Relaxed structures from a DFT study of interstitial Li at the In core of the 90° Shockley partial in InP (F-43m)

They can include metastable forms and reference structures, such as a clean host or a free molecule. Learned potentials proposed many of the starting structures, and made any amorphous part.

The defect in the dipole's cell (In288LiP288, charge +2, net moment 1 μB), relaxed in r2SCAN:
577
Lattice="20.4103 -20.5032 0.021 22.9027 20.5032 -0.0398 0 0 16.707" pbc="T T T"
P 11.417 -10.674 0.022
P 28.303 -7.257 0
In 8.949 -6.379 0.017
In 30.703 -6.423 0.022
P 30.782 -3.86 0.008
P 37.695 -3.929 -0.001
P 8.852 -3.815 0.015
In 3.965 -2.984 0.007
In 1.111 0.426 0.006
P 36.879 2.934 -0.007
P 22.072 2.99 -0.011
In 17.383 3.91 -0.001
In 24.491 3.868 -0.014
P 17.441 6.448 0.005
P 24.598 6.421 -0.007
P 31.881 6.357 0.038
In 34.305 7.244 -0.007
In 19.836 7.287 -0.004
In 27.02 7.265 0
P 12.649 9.8 -0.013
P 19.842 9.835 0.003
P 27.053 9.826 -0.006
In 15.045 10.635 0.032
In 22.239 10.695 -0.01
In 29.472 10.679 0.009
P 29.44 13.244 -0.014
P 22.185 13.252 -0.015
In 17.394 14.028 -0.004
In 24.589 14.103 -0.021
In 19.641 17.493 -0.031
P 3.547 -0.442 0.077
In 31.865 3.778 0.112
P 15.007 13.179 0.088
In 14.588 0.598 0.189
In 33.186 -3.084 0.289
P 33.935 -0.615 0.903
In 12.099 0.577 1.433
P 36.008 -0.629 1.742
P 12.753 -3.724 1.927
In 12.673 -6.31 2.029
P 30.047 -0.496 2.004
In 25.39 0.448 1.989
In 40.853 0.447 2.041
P 11.4 3.037 2.014
In 6.689 3.944 2.029
In 9.061 7.304 2.023
In 23.227 17.508 2.05
P 17.626 -17.509 2.09
In 20.032 -16.647 2.096
P 19.911 -14.094 2.093
P 27.079 -14.033 2.066
In 15.029 -13.273 2.098
In 22.312 -13.235 2.092
P 15.037 -10.692 2.093
P 22.284 -10.681 2.087
P 29.448 -10.666 2.075
In 31.859 -9.886 2.086
In 10.214 -9.773 2.115
In 17.463 -9.831 2.094
In 24.681 -9.816 2.088
P 31.845 -7.352 2.092
P 17.519 -7.263 2.097
P 24.72 -7.263 2.085
P 10.233 -7.182 2.101
In 19.946 -6.409 2.09
In 27.119 -6.415 2.084
P 27.225 -3.859 2.074
P 5.238 -3.8 2.107
P 20.1 -3.848 2.093
In 36.516 -3.141 2.102
In 22.526 -2.969 2.078
In 29.622 -3.036 2.093
In 7.661 -2.907 2.143
In 15.282 -2.942 2.053
P 15.917 -0.452 2.112
P 22.949 -0.429 2.055
In 4.802 0.439 2.136
In 18.29 0.427 2.1
Li 9.086 1.972 2.135
P 4.368 2.977 2.072
P 18.509 2.982 2.081
P 25.706 2.994 2.062
In 35.544 3.717 2.079
In 28.163 3.825 2.072
In 13.798 3.945 2.053
In 20.905 3.859 2.081
P 35.507 6.314 2.068
P 21.006 6.414 2.084
P 28.241 6.392 2.081
P 13.83 6.473 2.082
In 30.676 7.235 2.132
In 16.243 7.267 2.091
In 23.409 7.285 2.083
P 16.243 9.809 2.115
P 23.439 9.844 2.081
P 30.705 9.818 2.096
In 18.636 10.664 2.092
In 25.851 10.702 2.081
P 18.586 13.214 2.094
P 25.819 13.266 2.071
In 20.973 14.085 2.076
In 28.235 14.133 2.076
P 20.841 16.641 2.058
P 22.853 20.056 2.052
In 34.227 -6.534 2.223
P 33.032 2.883 2.25
P 7.29 -0.334 2.26
P 34.167 -3.998 2.41
In 32.351 0.416 2.65
P 12.319 -0.425 3.839
In 28.828 0.43 4.038
In 37.086 0.426 3.991
P 13.863 -7.191 4.148
In 11.643 -2.899 4.085
P 26.442 -0.437 4.13
P 39.568 -0.438 4.056
P 14.922 2.968 4.12
P 36.85 2.969 4.149
P 7.887 3.098 4.125
In 39.289 3.836 4.131
P 10.255 6.527 4.122
P 24.444 16.65 4.142
In 19.641 17.526 4.134
P 21.227 -17.522 4.184
In 23.615 -16.65 4.191
P 16.276 -14.108 4.18
P 23.503 -14.101 4.181
In 18.694 -13.248 4.18
In 25.89 -13.237 4.179
P 11.421 -10.684 4.194
P 18.677 -10.689 4.177
P 25.853 -10.692 4.175
In 28.248 -9.861 4.169
In 13.834 -9.778 4.171
In 21.088 -9.831 4.177
P 21.14 -7.273 4.174
P 28.248 -7.323 4.173
In 30.661 -6.586 4.187
In 16.313 -6.377 4.179
In 23.544 -6.402 4.171
In 9.03 -6.253 4.19
P 30.64 -4.065 4.165
P 37.706 -3.902 4.204
P 16.434 -3.809 4.184
P 23.686 -3.846 4.166
P 9.07 -3.636 4.198
In 3.943 -2.994 4.185
In 18.904 -2.976 4.175
In 26.091 -2.983 4.161
P 3.568 -0.445 4.182
P 19.367 -0.442 4.224
In 1.149 0.432 4.155
In 14.715 0.399 4.17
In 21.8 0.438 4.173
P 29.355 2.948 4.183
P 22.082 2.988 4.165
In 17.316 3.841 4.154
In 24.504 3.859 4.154
In 10.278 4.013 4.153
P 31.878 6.349 4.243
P 17.407 6.394 4.177
P 24.613 6.421 4.164
In 34.309 7.23 4.163
In 12.662 7.315 4.168
In 19.807 7.255 4.169
In 27.034 7.28 4.165
P 12.643 9.845 4.173
P 19.829 9.808 4.176
P 27.079 9.85 4.164
In 15.056 10.625 4.211
In 22.225 10.679 4.169
In 29.501 10.727 4.174
P 22.178 13.237 4.163
P 29.509 13.312 4.158
In 17.398 14.047 4.188
In 24.58 14.093 4.157
In 31.849 3.77 4.333
P 15.029 13.16 4.265
In 32.927 -3.122 4.489
In 8.329 0.538 4.522
P 32.251 -0.634 5.128
In 10.891 0.617 5.64
P 30.172 -0.63 5.948
P 36.122 -0.503 6.135
In 40.822 0.432 6.145
In 29.583 -3.123 6.239
In 25.356 0.461 6.247
P 11.434 3.058 6.183
In 20.888 3.844 6.248
In 13.816 3.893 6.196
In 28.127 3.855 6.244
P 13.837 6.435 6.238
In 9.061 7.303 6.232
P 25.802 13.239 6.243
In 20.975 14.094 6.248
In 28.216 14.092 6.241
P 20.837 16.653 6.225
In 23.225 17.521 6.228
P 22.858 20.072 6.193
P 17.602 -17.52 6.263
In 20.016 -16.661 6.27
P 19.901 -14.105 6.271
P 27.088 -14.067 6.27
In 15.071 -13.228 6.268
In 22.305 -13.247 6.272
P 15.053 -10.66 6.255
P 22.277 -10.691 6.268
P 29.449 -10.664 6.262
In 31.855 -9.865 6.29
In 10.216 -9.779 6.28
In 17.478 -9.82 6.264
In 24.673 -9.826 6.262
P 17.53 -7.258 6.255
P 24.707 -7.274 6.263
P 31.845 -7.33 6.299
P 10.232 -7.187 6.276
In 19.955 -6.409 6.261
In 27.108 -6.446 6.265
In 12.671 -6.322 6.259
P 5.202 -3.854 6.265
P 20.105 -3.852 6.254
P 27.19 -3.894 6.261
P 12.743 -3.731 6.262
In 7.618 -2.972 6.268
In 22.53 -2.978 6.257
In 36.508 -3.049 6.275
In 15.248 -2.949 6.296
P 22.946 -0.439 6.264
In 4.621 0.431 6.318
In 18.143 0.432 6.291
P 4.39 2.985 6.256
P 18.471 2.976 6.251
P 25.686 3.005 6.253
In 35.638 3.841 6.278
In 6.753 3.893 6.268
P 20.994 6.401 6.256
P 28.23 6.415 6.262
P 35.556 6.401 6.253
In 16.238 7.259 6.266
In 23.402 7.268 6.251
In 30.662 7.262 6.307
P 16.244 9.802 6.297
P 23.432 9.826 6.255
P 30.699 9.837 6.27
In 18.639 10.653 6.264
In 25.844 10.678 6.252
P 18.596 13.202 6.266
In 34.238 -6.524 6.368
P 6.994 -0.475 6.406
P 15.667 -0.403 6.382
P 33.218 2.939 6.432
P 34.191 -3.983 6.486
In 33.844 0.464 6.822
P 10.707 -0.421 8.048
In 29.128 0.436 8.191
In 37.361 0.402 8.167
In 25.891 -13.202 8.347
P 25.875 -10.655 8.348
In 28.273 -9.808 8.349
P 13.894 -7.239 8.326
In 16.335 -6.41 8.349
P 16.483 -3.85 8.347
P 23.695 -3.84 8.348
In 18.932 -2.997 8.349
In 26.102 -2.959 8.342
In 11.296 -2.938 8.265
P 19.346 -0.457 8.343
P 39.748 -0.455 8.277
P 26.639 -0.432 8.26
In 21.761 0.441 8.33
P 36.878 2.934 8.346
P 7.947 2.984 8.327
P 22.064 2.988 8.34
P 29.388 2.976 8.31
P 14.952 3.133 8.337
In 10.288 3.926 8.275
In 17.371 3.894 8.344
In 24.486 3.866 8.338
In 39.291 3.851 8.325
P 24.595 6.42 8.346
P 10.258 6.46 8.306
In 34.305 7.243 8.346
In 12.659 7.268 8.328
In 19.828 7.278 8.347
P 12.651 9.802 8.34
P 27.053 9.827 8.347
In 22.235 10.69 8.343
P 22.182 13.247 8.338
P 29.446 13.248 8.339
In 17.394 14.028 8.349
In 24.587 14.099 8.332
P 24.457 16.657 8.315
In 19.64 17.493 8.321
P 21.225 -17.522 8.357
In 23.616 -16.654 8.366
P 16.279 -14.094 8.361
P 23.511 -14.098 8.357
In 18.698 -13.24 8.361
P 11.416 -10.675 8.374
P 18.675 -10.679 8.357
In 13.842 -9.813 8.351
In 21.088 -9.825 8.356
P 21.138 -7.265 8.354
P 28.303 -7.258 8.354
In 8.959 -6.38 8.369
In 23.547 -6.4 8.354
In 30.703 -6.425 8.376
P 30.783 -3.861 8.362
P 37.694 -3.929 8.352
P 8.871 -3.813 8.372
In 3.963 -2.987 8.362
P 3.534 -0.446 8.428
In 1.105 0.427 8.358
In 8.262 0.422 8.418
P 17.428 6.435 8.356
P 31.881 6.357 8.391
In 27.018 7.265 8.352
P 19.837 9.828 8.356
In 15.046 10.636 8.385
In 29.473 10.68 8.361
P 15.007 13.18 8.441
In 14.657 0.626 8.496
In 31.865 3.778 8.466
In 33.186 -3.085 8.642
P 33.935 -0.615 9.256
In 11.94 0.624 9.993
P 36.008 -0.629 10.095
P 12.745 -3.747 10.291
In 25.384 0.447 10.342
P 17.628 -17.508 10.442
In 20.037 -16.648 10.447
P 19.913 -14.095 10.445
P 27.085 -14.058 10.421
In 22.316 -13.24 10.445
P 15.036 -10.692 10.446
P 22.286 -10.685 10.441
P 29.449 -10.67 10.431
In 31.859 -9.888 10.442
In 17.462 -9.831 10.448
In 24.685 -9.824 10.441
P 31.846 -7.354 10.446
P 24.722 -7.269 10.438
In 19.945 -6.411 10.444
In 27.119 -6.417 10.438
In 12.67 -6.334 10.386
P 27.227 -3.861 10.428
P 20.099 -3.849 10.447
In 15.26 -2.972 10.41
In 22.525 -2.971 10.431
In 29.623 -3.037 10.446
P 30.05 -0.497 10.358
P 22.939 -0.43 10.408
In 18.245 0.436 10.439
In 40.844 0.447 10.391
P 4.399 2.976 10.425
P 18.49 2.984 10.434
P 25.702 2.992 10.414
P 11.42 3.082 10.382
In 35.543 3.716 10.433
In 28.16 3.823 10.425
In 6.753 3.904 10.393
In 20.896 3.856 10.431
In 13.791 3.969 10.437
P 35.506 6.314 10.422
P 20.999 6.41 10.437
P 28.239 6.389 10.434
P 13.84 6.491 10.439
In 9.059 7.298 10.386
In 16.251 7.273 10.449
In 23.403 7.28 10.436
P 23.435 9.838 10.435
P 30.702 9.814 10.449
In 18.639 10.665 10.446
In 25.846 10.694 10.434
P 18.586 13.215 10.447
P 25.813 13.257 10.424
In 20.972 14.085 10.429
In 28.228 14.119 10.43
P 20.838 16.64 10.41
In 23.224 17.507 10.402
P 22.838 20.053 10.397
In 15.028 -13.273 10.451
In 10.212 -9.782 10.468
P 17.518 -7.263 10.451
P 10.229 -7.194 10.455
P 5.226 -3.82 10.46
In 36.516 -3.141 10.456
In 7.646 -2.928 10.491
P 15.833 -0.455 10.476
In 4.795 0.432 10.48
In 30.673 7.232 10.485
P 16.246 9.813 10.468
In 34.227 -6.534 10.576
P 7.264 -0.382 10.6
P 33.032 2.883 10.604
P 34.167 -3.998 10.764
In 32.353 0.416 11.004
P 12.356 -0.462 12.277
In 37.085 0.426 12.345
In 11.628 -2.94 12.45
P 39.567 -0.439 12.411
In 28.828 0.429 12.39
P 21.232 -17.52 12.534
In 23.627 -16.657 12.535
P 16.276 -14.108 12.533
P 23.507 -14.106 12.533
In 18.694 -13.249 12.531
In 25.897 -13.249 12.527
P 11.42 -10.687 12.549
P 18.677 -10.69 12.53
P 25.855 -10.7 12.529
In 28.247 -9.862 12.522
In 13.834 -9.782 12.527
In 21.089 -9.833 12.528
P 21.141 -7.274 12.526
P 28.248 -7.324 12.527
P 13.862 -7.194 12.508
In 30.661 -6.588 12.54
In 16.312 -6.377 12.533
In 23.545 -6.404 12.522
In 9.026 -6.269 12.546
P 30.641 -4.066 12.519
P 16.429 -3.806 12.539
P 23.687 -3.848 12.517
P 9.06 -3.656 12.546
In 3.936 -2.997 12.536
In 18.9 -2.975 12.527
In 26.091 -2.984 12.513
P 3.538 -0.452 12.514
P 26.442 -0.439 12.48
In 1.13 0.432 12.497
In 21.774 0.437 12.515
P 29.354 2.947 12.535
P 14.931 2.987 12.489
P 22.075 2.986 12.515
P 36.85 2.968 12.502
P 7.879 3.102 12.505
In 17.326 3.847 12.525
In 39.288 3.836 12.482
In 24.498 3.856 12.505
In 10.254 3.969 12.497
P 17.409 6.398 12.535
P 24.61 6.417 12.516
P 10.257 6.499 12.475
In 34.308 7.228 12.517
In 12.655 7.309 12.527
In 19.809 7.256 12.527
In 27.031 7.276 12.518
P 12.642 9.84 12.528
P 19.828 9.809 12.53
P 27.076 9.845 12.517
In 22.225 10.678 12.524
In 29.498 10.72 12.528
P 22.175 13.234 12.516
P 29.504 13.304 12.512
In 17.397 14.046 12.541
In 24.576 14.089 12.51
P 24.438 16.645 12.494
In 19.64 17.525 12.487
P 37.705 -3.903 12.557
P 19.327 -0.436 12.564
In 14.731 0.431 12.588
P 31.877 6.348 12.597
In 15.054 10.623 12.565
P 15.028 13.158 12.618
In 8.364 0.586 12.726
In 31.849 3.769 12.686
In 32.927 -3.122 12.843
P 32.252 -0.634 13.482
In 10.835 0.589 14.017
P 30.172 -0.63 14.301
P 36.124 -0.502 14.491
In 40.823 0.431 14.501
P 11.443 3.033 14.527
P 22.86 20.072 14.548
P 17.601 -17.52 14.614
In 20.015 -16.662 14.617
P 19.901 -14.105 14.623
P 27.084 -14.065 14.634
In 15.071 -13.229 14.622
In 22.304 -13.248 14.619
P 15.053 -10.661 14.611
P 22.276 -10.691 14.62
P 29.449 -10.667 14.614
In 31.854 -9.866 14.643
In 10.215 -9.78 14.636
In 17.479 -9.819 14.616
In 24.672 -9.825 14.61
P 17.53 -7.258 14.607
P 24.707 -7.274 14.615
P 10.23 -7.189 14.634
In 19.954 -6.407 14.612
In 27.107 -6.445 14.617
In 12.671 -6.321 14.62
P 5.192 -3.862 14.616
P 27.19 -3.893 14.614
P 20.104 -3.85 14.604
P 12.743 -3.729 14.627
In 29.583 -3.123 14.592
In 7.605 -2.974 14.608
In 22.529 -2.977 14.607
In 36.508 -3.049 14.629
P 6.948 -0.482 14.594
P 22.938 -0.437 14.602
In 4.588 0.427 14.644
In 25.35 0.461 14.592
P 4.381 2.983 14.618
P 18.483 2.978 14.614
P 25.683 3.004 14.604
In 20.893 3.844 14.605
In 35.638 3.841 14.632
In 6.743 3.894 14.611
In 13.826 3.882 14.587
In 28.125 3.854 14.596
P 13.837 6.428 14.594
P 20.998 6.402 14.612
P 28.229 6.413 14.615
P 35.556 6.401 14.608
In 9.059 7.299 14.572
In 16.236 7.258 14.626
In 23.404 7.267 14.605
P 23.431 9.825 14.609
P 30.699 9.835 14.624
In 18.638 10.653 14.619
In 25.843 10.676 14.606
P 18.595 13.202 14.619
P 25.798 13.235 14.596
In 20.975 14.095 14.601
In 28.21 14.086 14.594
P 20.837 16.653 14.579
In 23.224 17.521 14.58
P 31.845 -7.331 14.653
In 34.238 -6.525 14.721
In 15.25 -2.932 14.653
In 18.137 0.433 14.663
In 30.661 7.261 14.661
P 16.243 9.801 14.651
P 34.191 -3.983 14.84
P 15.678 -0.393 14.776
P 33.218 2.939 14.785
In 33.844 0.464 15.176
P 10.564 -0.443 16.383
In 29.126 0.437 16.542
In 37.364 0.402 16.523
In 11.271 -2.925 16.613
P 39.752 -0.454 16.635
P 26.635 -0.429 16.608
In 8.133 0.319 16.632
In 10.299 3.93 16.595
P 21.212 -17.524 16.71
In 23.596 -16.648 16.711
P 16.28 -14.095 16.715
P 23.505 -14.093 16.71
In 18.698 -13.24 16.713
In 25.88 -13.187 16.694
P 18.675 -10.678 16.71
P 25.871 -10.644 16.702
In 13.842 -9.81 16.706
In 21.088 -9.823 16.707
In 28.273 -9.806 16.698
P 21.137 -7.263 16.706
P 13.896 -7.237 16.683
In 16.336 -6.407 16.702
In 23.546 -6.397 16.704
P 16.487 -3.85 16.696
P 23.693 -3.836 16.699
In 18.934 -2.992 16.701
In 26.1 -2.957 16.695
P 19.371 -0.458 16.695
In 21.774 0.442 16.681
P 7.938 2.955 16.696
P 29.387 2.977 16.663
P 14.999 3.111 16.693
In 39.292 3.85 16.678
P 10.252 6.46 16.652
In 12.658 7.265 16.678
P 24.458 16.66 16.669
